Simulation summary

compound	space group	case	method	average transverse strain [%]
In3GaP4	P3m1	+2% uniaxial strain along [1-100]	r²SCAN	-0.500
K3Au3Sb2	R-3m	uniaxially strained by +1.5% along [0001]	PBE	-0.497
KNaNiF4	I4mm	uniaxially strained by +1% along [110]	PBEsol	-0.336
TaNiAl2	I-4m2	uniaxially strained by -3% along [001]	PBE	1.046